First-principles data

compound; symmetry; functional; result
Al2B2P3As; P3m1, #156; r²SCAN; lowest optical phonon at the zone centre (negative if imaginary) 70.06 cm⁻¹
GaScMgS4; Imma, #74; r²SCAN; "lowest optical phonon at the zone centre (negative if imaginary) 107.8 cm⁻¹; mean lattice thermal conductivity at 300 K 10.45 W/(m K); mean lattice thermal conductivity at 300 K with a single isotope of each element 10.53 W/(m K)"